r2SCAN+SOC gives Mo3S5Te (Cm) an orientationally averaged effective hole mass (harmonic average) of 0.941 m_e.
r2SCAN+D4 predicts that MgAl2Se4 (R-3m) has an orientationally averaged effective hole mass (harmonic average) of 0.803 m_e.
r2SCAN predicts that CdInAsS (R3m) has an orientationally averaged effective hole mass (harmonic average) of 0.121 m_e.
rev-vdW-DF2 gives NiSeS5F2 (P1) (remark: doubtful) an orientationally averaged effective hole mass (harmonic average) of 1.290 m_e.
LDA predicts that MgZn3SeTe3 (Pmm2) (remark: doubtful) has an orientationally averaged effective hole mass (harmonic average) of 0.229 m_e.
AM05 predicts that SrAu2SnS4 (I222) has an orientationally averaged effective hole mass (harmonic average) of 0.541 m_e.
vdW-DF predicts that InSbSTe2 (Pm) has an orientationally averaged effective hole mass (harmonic average) of 0.483 m_e.
PBEsol predicts that CaZrAs2O8 (C2/m) (remark: doubtful) has an orientationally averaged effective hole mass (harmonic average) of 2.292 m_e.
r2SCAN+rVV10 predicts that ordered In0.5Al0.5Se (C2/c) has an orientationally averaged effective hole mass (harmonic average) of 0.419 m_e.
r2SCAN+rVV10 gives MoOBrCl3 (P1) (remark: doubtful) an orientationally averaged effective hole mass (harmonic average) of 2.693 m_e.
r2SCAN+D4 predicts that ordered AlP0.4As0.6 (C2) has an orientationally averaged effective hole mass (harmonic average) of 0.311 m_e.
r2SCAN predicts that CsRb3Cd2Pb2 (Pm) has an orientationally averaged effective hole mass (harmonic average) of 1.242 m_e and an enthalpy of mixing ΔH_mix from the Cmcm end members Cs2CdPb and Rb2CdPb of 2.871 meV/atom.